rutile hafnium oxide, under biaxial strain of +1.6% in the (001) plane / rSCAN / me* 0.74 m_0